O-site vacancy in an amorphous InGaZnO$_4$ model cooled at 3 K/ps
functional: HSE06 (relaxed in HSE06)
remark: a learned potential made the glass; not checked against measurements; the RPA puts such levels lower in energy; leaves out sites that trap nothing; some of its traps are shallow in r2SCAN, and may ionise in a larger cell
site-to-site variation (standard deviation) of the +2/0 defect level: 0.44 eV
std. dev. of ε(+2/0) across sites, each charge state taken after any hop to lower energy: 0.33 eV
σ[ε(+2/0)] over sites, both charges kept on one site: 0.39 eV

O vacancy holding two H in amorphous In-Ga-Zn oxide (In:Ga:Zn = 5:1:6)
functional: HISS
remark: a learned potential made the glass; not checked against measurements; some of its traps are shallow in r2SCAN, and may ionise in a larger cell
site-to-site variation (standard deviation) of the +2/0 defect level: 0.27 eV
std. dev. of ε(+2/0) across sites, each charge state taken after any hop to lower energy: 0.31 eV

H_i defect in amorphous In-Ga-Zn oxide, cation ratio In:Ga:Zn = 3:1:2
functional: HSE
remark: a learned potential made the glass; not checked against measurements; the RPA puts such levels lower in energy
std. dev. among sites of the +1/-1 transition energy level (only hydride sites kept for q = -1): 0.21 eV

V_OH defect (one H inside an O vacancy) in amorphous Ga$_2$O$_3$
functional: r²SCAN
remark: a learned potential made the glass; not checked against measurements; the RPA puts such levels lower in energy
site-to-site variation (standard deviation) of the +1/-1 defect level: 0.29 eV
std. dev. of ε(+1/-1) across sites, each charge state taken after any hop to lower energy: 0.24 eV